r²SCAN+rVV10 run on C9H5N (P-1, triclinic), under 4 GPa (remark: doubtful) finished: directionally averaged hole effective mass (harmonic mean) = 2.134 m_0
AM05 run on lanthanum lutetium oxide (P3m1, trigonal), under uniaxial strain of -0.75% in the [11-20] direction finished: directionally averaged hole effective mass (harmonic mean) = 1.105 m_0
BLYP+D3 run on CClN (I4mm, tetragonal), under 3 GPa finished: directionally averaged hole effective mass (harmonic mean) = 1.229 m_0
rev-vdW-DF2 run on lead(II) selenide (Cmcm, orthorhombic), fixed PbS cell (remark: doubtful) finished: directionally averaged hole effective mass (harmonic mean) = 0.117 m_0 [measured: unstrained PbSe (Fm-3m): hole mass 0.34 m_e (300 K)]
BEEF-vdW run on elpasolite-type Cs2KBiBr6 (remark: doubtful) finished: directionally averaged hole effective mass (harmonic mean) = 2.542 m_0
SCAN run on MgLa2SnO6 (R-3, rhombohedral) (remark: doubtful) finished: directionally averaged hole effective mass (harmonic mean) = 1.662 m_0
DFT (PBEsol) run on Ba2ZnWO6 (Fm-3m) (remark: doubtful) finished: directionally averaged hole effective mass (harmonic mean) = 0.828 m_0
DFT-LDA run on rhombohedral KNbO3 (R3m), +2.25% shear strain between [11-20] and [1-100] (remark: doubtful) finished: directionally averaged hole effective mass (harmonic mean) = 1.401 m_0